First-principles data

[r²SCAN+rVV10 shifted to the HSE06 gap] monoclinic BeInCl3 (C2/m): refractive index extrapolated to infinite wavelength = 1.94, optical permittivity ε_opt = 3.78, real part of the complex refractive index at 589 nm = 2.00, birefringence Δn at long wavelengths = 0.028, birefringence at 589 nm = 0.033, Abbe value = 22
[r²SCAN+U] orthorhombic CsCdMoF6 (Imma): ⟨q_Bader⟩(Cs) = 0.95 e, ⟨q_Bader⟩(Cd) = 1.51 e, ⟨q_Bader⟩(Mo) = 2.17 e, ⟨q_Bader⟩(F) = -0.77 e
[r2SCAN] tetragonal Ni9Ge2As (P4/mmm): Re εr at 633 nm wavelength = -17, imaginary dielectric function ε2(633 nm) = 28
[r²SCAN+rVV10] orthorhombic RbCuScSe3 (Cmcm): ε2^inter(0.5 eV) = 16, ε2^inter(0.75 eV) = 10, ε2^inter(1 eV) = 2.9, ε2^inter(1.25 eV) = 2.2, ε2^inter(1.5 eV) = 1.6, ε2^inter(2 eV) = 1.2
[r2SCAN] trigonal Ca3YAl8 (P3m1): bulk resistivity times mean free path along the axis where the product is largest = 17.3 ×10⁻¹⁶ Ω m²
[r²SCAN+rVV10] monoclinic AuRuTe4 (P2/m): Re εr at 633 nm wavelength = 3.4, imaginary dielectric function ε2(633 nm) = 19
[r2SCAN] monoclinic Y4Pt2Zn5 (P2/m): σ_abs/V for a small spherical nanoparticle in water at λ = 400–700 nm = 24 μm²/μm³, σ_abs/V for a small spherical nanoparticle in water at λ = 700–1350 nm = 5.1 μm²/μm³
[r2SCAN] tetragonal HfTaN (P4/nmm): Re εr at 633 nm wavelength = -5.4, imaginary dielectric function ε2(633 nm) = 15
[r²SCAN shifted to the HSE06 gap with spin–orbit coupling] hexagonal ordered W0.75Mo0.25Te2 (P-6m2): ordinary refractive index at 589 nm = 4.64, RI at 589 nm (along c) = 3.87
[r²SCAN shifted to the HSE06 gap] orthorhombic ordered Zr0.5Ti0.5O2 (P2_12_12): refractive index for 589 nm light polarised parallel to the a-axis = 2.36, refractive index for 589 nm light polarised parallel to the b-axis = 2.33, RI at 589 nm (along c) = 2.24; vs experimental value: Zr0.5Ti0.5O2 (Pbcn): refractive index = 2.2 (film, at 500 nm)
[r²SCAN+rVV10] monoclinic Sr6As2PI3 (C2/m): ⟨q_Bader⟩(Sr) = 1.45 e, ⟨q_Bader⟩(As) = -2.02 e, ⟨q_Bader⟩(P) = -2.05 e, ⟨q_Bader⟩(I) = -0.86 e
[r2SCAN] tetragonal Ti3VPt12 (P4/mmm): magnetisation μ0M = 0.090 T, spin polarization of the density of states at the Fermi level = 35 %
[r²SCAN+rVV10] monoclinic C7H8S (P2_1/c): effective hole mass along a direction tilted 9° from the normal to the a–b plane = 2.1 m_e, effective mass of holes at 9° to the a-axis = 3.4 m_e
[r²SCAN with spin–orbit coupling] triclinic C18H15Cl3PSb (P-1): r2SCAN band gap with spin-orbit coupling = 3.06 eV
[r2SCAN] antifluorite dilithium selenide: ⟨q_Bader⟩(Li) = 0.88 e, ⟨q_Bader⟩(Se) = -1.76 e
[r2SCAN] YPtAl5 (P4/mmm): ε2^inter(3 eV) = 15, ε2^inter(5 eV) = 11
[HSE06] tetragonal K3Mn2I2Cl5 (I4/mmm): calculated minimum direct band gap = 4.94 eV, calculated band gap with SOC = 4.66 eV
[r2SCAN] cubic EuPd3S4 (Pm-3n): single-crystal elastic constant C11 = 166 GPa, single-crystal elastic constant C12 = 76.1 GPa, single-crystal elastic constant C44 = 33.3 GPa
[r²SCAN with spin–orbit coupling] orthorhombic K2ZnPb (Cmcm): VB spin splitting = 0.00 meV, VB spin-splitting coefficient α = 0.00 eV Å, conduction band spin-splitting energy = 0.00 meV, spin-splitting parameter α of the conduction band = 0.00 eV Å
[r2SCAN] Ba2Pt4CuSb3 (P-4m2): bulk resistivity times mean free path along the axis where the product is largest = 34.2 ×10⁻¹⁶ Ω m²
[r2SCAN] Cu6AlGe (Pmm2): σ_abs/V for a small spherical nanoparticle in water at λ = 400–700 nm = 21 μm²/μm³, σ_abs/V for a small spherical nanoparticle in water at λ = 700–1350 nm = 2.3 μm²/μm³
[r2SCAN] orthorhombic Ti4NbIr3 (Pmmm): calculated Eg = 0.00 eV
[r2SCAN] tetragonal Pd5Ag2Sn (I4/mmm) (remark: metallic, and in good metals electrons carry most of the heat): Pugh ratio (K/G) = 3.09, longitudinal sound velocity = 4.38 km s⁻¹, shear wave velocity = 2.08 km s⁻¹, average sound velocity = 2.34 km s⁻¹, characteristic Debye temperature Θ = 277 K, minimum lattice thermal conductivity = 0.75 W/mK
[r2SCAN] orthorhombic Ta3W3Mo2 (Immm): single-crystal elastic constant C44 = 133 GPa, single-crystal elastic constant C55 = 109 GPa, single-crystal elastic constant C66 = 80.8 GPa